- Ru interstitial in a-Ge2As3Se5, charge state q = +2, electron chemical potential at midgap, average over the cells' most stable sites: DD-PBE0 on r²SCAN geometries (remark: not checked against measurements; a learned potential made the glass; the guest binds to a flaw of the glass in some cells; the glass settled further in some cells) solution energy (against a free Ru atom) -5.01 eV
- Si in Fd-3m, Sn on Si's site at the Frank partial of vacancy type, Burgers vector 1/3⟨111⟩, line along ⟨110⟩, fault plane (111), core structure: 5/7 ring, with every atom fourfold, one defect per 15.4 Å of line: r²SCAN distance from Sn to its nearest atom (in the bulk, charge 0) 2.53 Å, Löwdin charge of Sn (in the bulk, charge 0) 0.17 e, relaxation volume (in the bulk, charge 0) 11.8 Å³
- α-cristobalite SiO2(101) with 4.9 single silanols per nm², reaction O-AlMe2* + glycol → O-AlMe(OCH2CH2OH)* + CH4 (co-reactant's ligand exchange; following O-H* + AlMe3 → O-AlMe2* + CH4; the grafted Al is bonded to one O and one OH of the surface), 1.63 nm² cell: r²SCAN+rVV10 lower bound on the transition state's imaginary frequency 1036 cm-1
- amorphous InGaZnO4 with a low mass density of 5.53 g cm⁻³, O atom (bonded to 2 In and 1 Ga; 2.88 Å from the defect) at an O vacancy with one H 2.2 Å away (charge -1; as H on metal; the missing O was bonded to 2 In and 1 Ga; the metals nearest to the vacant site are In at 1.4 Å, In at 1.9 Å, Ga at 2.9 Å, Zn at 3.0 Å and Ga at 3.1 Å): r²SCAN (remark: not checked against measurements; a learned potential made the glass; it may ionize in a larger cell; metals trap two of the electrons, and in HSE06 such forms are almost never as stable as charge +1; without the cell's charged background, about 0.2 eV higher per unit of positive charge; with the core hole its sign may differ) initial-state O 1s binding-energy shift (relative to its element's mean in the defect-free film) -0.59 eV, initial-state O 1s binding-energy shift (relative to the same atom without the defect) -0.14 eV
- a-GaZnO (Ga:Zn = 2:1), Ga atom (bonded to 4 O; 3.23 Å from the defect) at an O vacancy (charge 0; the missing O was bonded to 2 Ga and 1 Zn; nearest metals Zn at 1.6 Å, Ga at 1.7 Å, Ga at 2.4 Å, Ga at 3.1 Å and Ga at 3.2 Å): HSE06 on r²SCAN geometries (remark: such values missed their lab check; a learned potential made the glass) quadrupole coupling C_Q of ⁷¹Ga 14.8 MHz
- tungsten semicarbide in P-31m, #162, Ir_i migration: r²SCAN Bader charge of Ir (in the lowest state) -0.56 e, magnetic moment of Ir (in the lowest state) 0 μB, relaxation volume (in the lowest state) 15.3 Å³, shortest Ir-C distance (in the lowest state) 2.13 Å, shortest Ir-W distance (in the lowest state) 2.51 Å
- vitreous Zn2SiO4, reaction Si-O + NH3 → Si-NH2 + H-O of one molecule with one Si-O bond, reaction at Si in 4-fold O coordination, cleaving a representative 1.64 Å bond to O that is linked to 1 Si and 2 Zn at 121° and 125° to the cleaved bond: transition-state theory on r²SCAN+rVV10 (remark: not checked against measurements; a learned potential made the glass; other bonds change too; may be several orders of magnitude too high; the search is unsure in glasses with a metal; the highest of 2 saddles; includes the molecule's move from another atom, where it may react more easily; rough, as the saddle's unstable mode wasn't resolved; a higher saddle may lie on the way; no tunnelling or back reaction) log10 of the rate constant in s⁻¹ (once the molecule is beside the bond, 25 °C) -8.5
- monoclinic HfO2(-111) hydroxylated to 2.3 bridged and 2.3 terminal OH groups/nm², surface O atom (bonded to H and Hf, and to Si of the adsorbate; 0.3 Å above the adsorbate-free surface's top heavy atom) beside intact adsorbed SiMeCl3, at a coverage of 0.76/nm²: PBEsol ΔSCF on r²SCAN+rVV10 geometries (remark: its lab check passed, but had no case like this; at best metastable, as a reacted form is lower) core-level O 1s binding energy (from the vacuum level of the adsorbate-free surface, calibrated to one measured line) 538.12 eV, core-level O 1s binding-energy shift (relative to the substrate's own line) 2.77 eV
- gas-phase ion-pair formation e⁻ + Rh(NMe2)3 → Rh(NMe2)2⁻ + NMe2⁺ (rearranged) + e⁻: ωB97M-V//ωB97X-D3(BJ) (remark: not checked against measurements; far from the other functionals; a ground state's spin is unsure; spin-contaminated) thermochemical threshold energy at 0 K 6.97 eV
- cubic gallium(III) phosphide, Zr-for-Ga substitution (Zr_Ga), charge -1, spin 1, about Td symmetry, nucleus: Ga with 4 P at 2.36 Å, 6.69 Å from the atom with the most spin, mean of 12 alike: r²SCAN on HSE06 geometries (remark: the isotropic part lacks core polarization; in a test radical the isotropic part was over 25% off the all-electron value) isotropic ⁶⁹Ga hyperfine coupling a 5.34 MHz, axial ⁶⁹Ga hyperfine coupling b (A∥ = a + 2b) 0.08 MHz
- 3C-SiC in F-43m, Ni on Si's site, 3C polytype, charge +1, spin 1/2, about C3v symmetry, nucleus: Ni with 4 C at 1.92 to 1.93 Å, part of the defect and with the most spin: r²SCAN on HSE06 geometries (remark: not checked against measurements) quadrupole coupling eQVzz/h of ⁶¹Ni -38.7 MHz
- zincblende indium(III) phosphide, C interstitial defect (C_i), charge q = 0, 2S = 2: r²SCAN (remark: rough, as an atom is too loosely held to be harmonic) on-site force constant of C (softest direction) 1.9 eV/Å², on-site force constant of C (intermediate direction) 14.9 eV/Å², on-site force constant of C (stiffest direction) 29.3 eV/Å²
- t-HfO2:Gd (P42/nmc) with 12.5% Gd on the cation sublattice and 3.12% charge-compensating V_O on the O sublattice, lattice-matched to the polar phase's (001) plane under +2% biaxial strain, own minimum-energy orientation, cation disorder from a single Hf28Gd4O62 SQS: GGA-PBEsol (remark: the same calculation in r2SCAN+rVV10 missed its lab check; the tetragonal cell is distorted, and is tetragonal only on average) energy relative to the polar Pca21 film -5.1 meV per formula unit
- the reaction Al(CH3)2* → Al(CH3)* + CH3* on Al-terminated NiAl(100): harmonic transition-state theory on RPBE//rev-vdW-DF2 log10 of the forward rate constant in s⁻¹ (200 °C) 11.7, log10 of the forward rate constant in s⁻¹ (300 °C) 11.9, log10 of the forward rate constant in s⁻¹ (400 °C) 12.0, log10 of the backward rate constant in s⁻¹ (300 °C, per site at unit coverages) 2.6
- cubic scandia, Zr-for-Sc substitution next to a F-for-O substitution (Zr_Sc–F_O), global-minimum configuration found for each charge state: DD-r²SCAN (remark: not checked against measurements) lowest principal value of the elastic dipole (positive if it expands the crystal) (charge 0) 6.6 eV, middle principal value of the elastic dipole (positive if it expands the crystal) (charge 0) 8.9 eV, highest principal value of the elastic dipole (positive if it expands the crystal) (charge 0) 9.6 eV
- amorphous In-Ga oxide (In:Ga = 2:1), O atom (bonded to 2 In and 1 Ga; 3.56 Å from the defect) at an O vacancy holding one H (charge +1; as H on metal; the missing O was bonded to 3 In and 1 Ga; nearest metals In at 2.2 Å, In at 2.2 Å, In at 2.2 Å, Ga at 2.3 Å and Ga at 4.0 Å): LAK on r²SCAN geometries (remark: such values missed their lab check; a learned potential made the glass) quadrupole coupling C_Q of ¹⁷O 4.69 MHz
- gaseous Co(NH2)(iPr-amd)⁺, quintet, cation of: amido(N,N'-diisopropylacetamidinato)cobalt: r²SCAN-D4//ωB97X-D3(BJ) (remark: the singlet is spin-contaminated, so the true gap may differ much; a ground state's spin is unsure) electronic energy of the singlet relative to the quintet 0.20 eV
- heavily doped InGaZnO4 (R3m) in which 1.4×10²¹ vanadium atoms per cm³ replace 11.1% of the zinc atoms, crystalline, Ga and Zn in distinct layers, ordered neutral dopants, lattice constants fixed at pristine r2SCAN values, SOC neglected: TASK on r²SCAN geometries (remark: the same calculation in HSE06 missed its lab check) theoretical change in the band gap (undoped host with as many electrons in jellium) -0.034 eV, rise of the absorption edge (undoped host with as many electrons in jellium) 1.244 eV, optical effective mass (undoped host with as many electrons in jellium) 0.473 m_e, unscreened plasma energy (undoped host with as many electrons in jellium) 1.99 eV
- CH3OH adsorbed on Rh(111) precovered with 1.3 hfac per nm², 1.57 nm² cell, hfac: hexafluoroacetylacetonate: RPBE//rev-vdW-DF2 (remark: the same calculation in rev-vdW-DF2 missed its lab check on clean surfaces; the clean surface's cell may differ in width) change in adsorption energy from the clean surface (positive if weaker) -0.32 eV
- amorphous Ga-Zn oxide (Ga:Zn = 5:1), O atom (bonded to 3 Ga; 3.28 Å from the defect) at interstitial H (charge -1; as a hydroxyl; nearest metals Zn at 2.3 Å, Ga at 2.3 Å, Ga at 2.4 Å, Ga at 2.7 Å and Ga at 3.0 Å): r²SCAN (remark: not checked against measurements; a learned potential made the glass; metals trap two of the electrons; includes a lasting rearrangement of the glass; without the cell's charged background, about 0.2 eV higher per unit of positive charge; with the core hole its sign may differ) initial-state O 1s binding-energy shift (relative to its element's mean in the defect-free film) 0.26 eV, initial-state O 1s binding-energy shift (relative to the same atom without the defect) -0.31 eV
- magnesia in Fm-3m, #225, Li-for-Mg substitution next to a B-for-Mg substitution (Li_Mg–B_Mg), global-minimum configuration found for each charge state: HSE (remark: the supercell may bias an open shell's anisotropy; not checked against measurements) lowest principal value of the elastic dipole (positive if it expands the crystal) (charge -1, Fermi level at the valence band top) -3.1 eV, middle principal value of the elastic dipole (positive if it expands the crystal) (charge -1, Fermi level at the valence band top) -1.0 eV, highest principal value of the elastic dipole (positive if it expands the crystal) (charge -1, Fermi level at the valence band top) 8.2 eV
- C-type yttria, N-for-O substitution next to a N-for-O substitution (N_O–N_O), charge +3, spin 1/2, about C1 symmetry, nucleus: Y with 5 O at 2.13 to 2.29 Å and 1 N at 2.58 Å, 2.58 Å from the atom with the most spin: HSE (remark: the isotropic part lacks core polarization) principal ⁸⁹Y hyperfine value (smallest in size) -7.72 MHz, principal ⁸⁹Y hyperfine value (middle in size) -7.78 MHz, principal ⁸⁹Y hyperfine value (largest in size) -12.4 MHz
- RuCp2 adsorbed on β-Si3N4(0001) with 6.0 Cl and 6.0 NH per nm², coverage 0.67 per nm², intact: HSE06-D3//r²SCAN+rVV10 (remark: not checked against measurements) adsorption energy (negative if bound) -0.49 eV
- cobalt(2-1-10) surface in P63/mmc, #194, non-reconstructed, misoriented from (10-10), terraces capped by a narrowly spaced plane pair, second most energetically favorable edge termination at the PBEsol level, its lowest-coordination site being Co with 5 nearest neighbors: RPBE on rescaled PBEsol geometries (remark: not checked against measurements) surface energy 2.56 J/m² [lab value: Co (phase not stated): mean surface energy = 2.282 J/m² (high temperature, printed temperature unit doubtful)]
- monoclinic zirconium dioxide, vacant O site next to a Mg-for-Zr substitution (Va_O–Mg_Zr), charge +1, spin 1/2, on the O site with 3 Zr at a mean 2.09 Å, about C1 symmetry, nucleus: Zr with 7 O at 2.04 to 2.28 Å, 4.64 Å from the atom with the most spin: HSE (remark: this charge is never the stable one; the isotropic part is numerically unsure by about 3 MHz; the isotropic part lacks core polarization) principal ⁹¹Zr hyperfine value (smallest in size) -1.75 MHz, principal ⁹¹Zr hyperfine value (middle in size) -1.75 MHz, principal ⁹¹Zr hyperfine value (largest in size) -4.88 MHz
- amorphous mixed oxide of indium, gallium and zinc in the atomic proportions 3:1:1, interstitial H (charge 0; as H on metal; nearest metals In at 1.9 Å, Ga at 2.0 Å, Zn at 2.4 Å, In at 3.5 Å and Zn at 3.6 Å): HSE (remark: not checked against measurements; a learned potential made the glass; the structure isn't a minimum in HSE06) energy relative to the mean of the two neighbouring charge states (positive if this form is never stable, counting only the hydride at -1) 2.31 eV
- single Nb adatom at a close-packed step on vicinal Au(100): r²SCAN+rVV10 (remark: this method missed its lab check on barriers; a lower site may have been missed; the adatom is metastable, as it's lower once it enters or rearranges the surface) hopping barrier along the step's foot 0.480 eV
- third transition state in the aqueous cleavage of the Si-O bond of Si(OH)3-OH by water, 4 further explicit waters, in pure water, associative path; at this point: Si-O breaks: B3LYP-D4/C-PCM Si-O distance (bond to the leaving group) 2.247 Å, magnitude of the imaginary frequency 146 cm-1
- bare rutile SnO2(110), ordered monolayer of the phosphonic acid C6H6F9O3P (R-PO(OH)2 → RPO3H* + H*, R = 1H,1H,2H,2H-perfluorohexyl, H* on a surface anion), 3.11 molecules per nm², 2 per cell: BEEF-vdW on rev-vdW-DF2 geometries (remark: this kind of calculation missed its lab check; sensitive to the slab's thickness; such changes were mostly too negative; a proton has passed between the heads, so the equation gives their average form) change in work function on coating (the step in the vacuum level, with no band bending) 0.20 eV
- tantalum mononitride in P-6m2, #187, Os diffusion via vacancies, on the N sublattice, in a pair with one N vacancy: r²SCAN Bader charge of Os (at the transition state) -1.56 e, magnetic moment of Os (at the transition state) 0 μB, relaxation volume (at the transition state) 19.8 Å³, shortest Os-N distance (at the transition state) 2.24 Å, shortest Os-Ta distance (at the transition state) 2.33 Å
- wurtzite gallium(III) nitride in P63mc, #186, Mn-for-Ga substitution next to a F-for-N substitution (Mn_Ga–F_N), charge +1, spin 5/2, about Cs symmetry, nucleus: F with 3 Ga at 2.14 to 2.22 Å and 1 Mn at 2.29 Å, part of the defect, 2.29 Å from the atom with the most spin: PBEsol on HSE06 geometries (remark: in a test radical the isotropic part was over 25% off the all-electron value) isotropic ¹⁹F hyperfine coupling a 68.3 MHz, axial ¹⁹F hyperfine coupling b (A∥ = a + 2b) 8.38 MHz
- clean (2×2)-reconstructed InN(0001) with indium adatoms, reaction N2H4(g) → NH2* + NH2* (dissociative adsorption; NH2 goes to the In rest atom and NH2 to the In adatom) at an adatom and the nearest rest atom (bare In and bare In), 1.30 nm² supercell: RPBE//r²SCAN+rVV10 (remark: r2SCAN+rVV10 missed its lab check on barriers; a structure isn't fully relaxed; its electronic state is in doubt) transition-state energy (relative to the separated reactants) -0.34 eV